Computed values

r2SCAN meta-GGA gives an O vacancy (charge +1; the missing O was bonded to 2 In and 2 Zn; nearest metals In at 1.9 Å, In at 2.2 Å, Zn at 2.4 Å, Zn at 3.1 Å and Zn at 3.6 Å) in low-density non-crystalline InGaZnO₄ (mass density 5.53 g/cm³) (remark: not checked against measurements; a learned potential made the glass; this form is never the stable one in HSE06) a standard deviation of the whole ESR pattern from In, Ga and H hyperfine splittings of 290.3 mT, a standard deviation of the whole ESR pattern from In, Ga and H hyperfine splittings (without the nucleus that adds most) of 113.8 mT and a participation ratio of the spin (as a share of a cell of about 170 atoms) of 0.065.